DFT results

LiNbB4 [C2/m] by r²SCAN → E_form -0.49 eV/atom
rock-salt YSb [Fm-3m] by r²SCAN → density ρ 5.84 g/cm3, crystal binding energy relative to isolated atoms 4.73 eV/atom, electronic DOS g(EF) 0.108 per eV per atom; vs measured: density 5.97 g/cm³ (cubic), cohesive energy 911 kJ/mol (heats of formation)
Li3Co2(PO4)(P2O7) [C2, monoclinic] by r²SCAN+U → calculated energy gap 3.76 eV
Hf3Sn2Se8 [R-3m, rhombohedral] by r²SCAN+rVV10 → cell volume per atom 28.4 Å^3/atom
Cs2EuCdSb2 [Pmc21] by r²SCAN+rVV10 → G 15.5 GPa, E 38 GPa
NaAuSe [I4/m] by r²SCAN → cell volume per atom 29.6 Å^3/atom
Zr2FeNiSb2 [I-42d], gap: HSE06, wavelength: 589, thickness: 500 by r²SCAN+rVV10 with independent particles and HSE06's gap → independent-particle electronic dielectric constant 17.23
Sc2Zr3AgSb3 [P63/mcm, hexagonal] by GGA-PBE → calculated energy gap 0.00 eV
hexagonal TaB2 by GGA-PBE → total magnetic moment per atom 0.00 μB/atom
CoThN [Cmcm] by r²SCAN → cell volume per atom 16.1 Å^3/atom
KYGeS4 [P21, monoclinic] by HSEsol → E_form -1.42 eV/atom
K3SrTlSn3 [Cc, monoclinic] by r²SCAN → cell volume per atom 37.6 Å^3/atom
TlCaI3 [Cmcm, orthorhombic] by r²SCAN+rVV10 → cell volume per atom 38.9 Å^3/atom
Fe3RuSi4 [Cmmm, orthorhombic], pair: Fe Ru by PET-OMATPES, in a cluster expansion on structures that the potential relaxed and DFT didn't → antisite fraction at 1000 K from an MLIP-based cluster expansion 75 %, cluster-expansion ordering energy based on a machine-learned interatomic potential -9 meV atom⁻¹
LiLuTeSe [R3m, rhombohedral] by HSE → calculated min. direct gap 3.13 eV, density ρ 6.47 g/cm3, energy relative to competing phases 23 meV atom⁻¹
Na2ZnSnS4 [I-42m, tetragonal] by r²SCAN → cell volume per atom 24.8 Å^3/atom